ordered FeSn0.25Si0.75 [R3], +1% [0001] uniaxial strain by GGA-PBE → average transverse strain -0.264 %
W3NbS8 [P-6m2] by LDA (VWN) (remark: doubtful) → DOS within ~0.4 eV of EF 0.187 states/eV per atom